Q: What does DFT-LDA give for Sc2N (space group P63mc)?
A: The density of states within about 0.2 eV of the Fermi level is 0.858 states/eV per atom, the shear modulus (Hill average) is 57.07 GPa, the Young's modulus (Hill average) is 146.2 GPa, the elastic constant C11 is 250.5 GPa, the elastic constant C12 is 75.11 GPa and the elastic constant C13 is 40.19 GPa.

Task: estimate the HSE result for Nb$_3$B$_2$ (space group P4/mbm).
Answer: density of states within about 0.2 eV of the Fermi level 0.218 states/eV per atom